Simulation summary

hexagonal AlN (aluminum nitride) in P6₃mc, hexagonal, (10-10) cleavage with In replacing Al atoms at the fracture plane, wurtzite structure, 1.62 In per nm² or 1 per 4 primitive cells of the plane, neutral cell, cut between atomic planes 1.79 Å apart, with Al and N outermost on both sides by PBEsol on rescaled r2SCAN geometries (remark: not checked against measurements) → rigid ΔW_sep per In atom (doped minus pure crystal) -0.84 eV, rigid-block cohesive strength estimated at the separation of maximum traction in r2SCAN 40.9 GPa, peak traction change Δσ_max/σ_max,0 relative to the pure crystal (estimated at the r²SCAN peak opening) -2.8 %